Calculations on hexagonal Nb3S6Zn (space group P6322, #182) with r2SCAN, with independent particles yield an imaginary part of the film's refractive index at 365 nm of 1.72 and a film RI at 365 nm of 2.81.

With DFT (r2SCAN), we obtain for the (20-21) hexagonal ErFe6Ge6 surface (space group P6/mmm, #191) a surface energy of 1.4 J/m².

Calculations on rhombohedral ordered ZnSe0.75S0.25 (space group R3m, #160) with r2SCAN+rVV10 yield a K0 of 71 GPa.

Calculations on orthorhombic ordered CdSe0.25S0.75 (space group Pmn21, #31) with r2SCAN's bands fitted to HSE06's (with spin-orbit coupling) yield a bandgap of the input band structure (HSE06 with SOC) of 2.00 eV.

In the lab, CaSeO4 (I41/a) shows a density of 3.93 g/cm³ (tetragonal). Calculations on tetragonal calcium selenate (space group I41/a, #88) with DFT (r2SCAN) yield a crystal density of 4.09 g/cc, a formation energy ΔEcp relative to the most competing phases of -111 meV/atom and an E_coh of 4.48 eV atom⁻¹.

With DFT (r2SCAN), we obtain for monoclinic Fe2Mn5 (space group C2/c, #15) a K0 of 92 GPa.

Calculations on cubic ordered Mg0.75Cd0.25Te (space group P-43m, #215) with perturbation theory (r2SCAN) yield an electronic dielectric constant supplied to AMSET of 5.5.

With hybrid DFT (HSE06), we obtain for monoclinic Sc2SnTe4 (space group C2/m, #12) a mean atomic volume of 32 Å^3/atom.